DFT results

| Crystal | Symmetry | System | Theory | Computed energy gap [eV] |
|---|---|---|---|---|
| LuBiO4 | P21/c | -1% uniaxial strain along [001] | HSE06 hybrid DFT | 2.39 |
| YPd2Sn2 | P4/nmm | - | HSEsol | 0.00 |